At the PBE level, CdHgZnS$_3$ in No. 156 shows a computed minimum direct energy gap of 0.458 eV.
According to LDA, Sc$_2$Ge$_2$Te$_5$ in No. 164 (+0.5% [1-100] uniaxial strain) has a computed minimum direct energy gap of 0.734 eV.
At the GLLB-SC level, TiSi5N8 in Pm shows a computed energy band gap of 3.81 eV.
At the PBEsol level, YLuTa$_2$O$_8$ in No. 3 (pressurized to 3 GPa) shows a computed energy band gap of 3.97 eV.